Simulation summary

| Formula | Symmetry | Theory | Heat capacity per unit mass at constant volume and 298 K [J/g·K] |
|---|---|---|---|
| beta-Cu2V2O7 | - | r²SCAN | 0.594 |
| trigonal Ag3Mg2SbO6 | P3112, no. 151 | r²SCAN | 0.396 |
| monoclinic YScO2Te | P21/m, no. 11 | r²SCAN | 0.357 |
| Na3ScCl6 | P21/c | r²SCAN | 0.723 |